Task: estimate the r²SCAN result for a Ga atom (bonded to 6 O; 3.67 Å from the defect) at interstitial H (charge -1; as H on metal; nearest metals Ga at 1.6 Å, Ga at 2.5 Å, Ga at 2.6 Å, Ga at 2.8 Å and Ga at 3.7 Å) in amorphous form of Ga₂O₃ (remark: not checked against measurements; a learned potential made the glass; usually not the lowest form at this charge; includes a lasting rearrangement of the glass; without the cell's charged background, about 0.2 eV higher per unit of positive charge; with the core hole its sign may differ).
Answer: Ga 1s binding energy shift without final-state effects, relative to the Ga average in the defect-free film -0.62 eV and defect-induced initial-state shift in the Ga 1s binding energy of the same atom -0.14 eV